r²SCAN run on B2 TiRu (Pm3̄m), Cu replacing Ru (CuRu), 1 out of 16 finished: near-Fermi-level density of states (DOS, window half-width ≈ 0.4 eV) = 0.342 states/eV per atom
r2SCAN+SOC run on Sc₁₀Sb₃Te₃ (P6̄2m) finished: near-Fermi-level density of states (DOS, window half-width ≈ 0.4 eV) = 0.758 states/eV per atom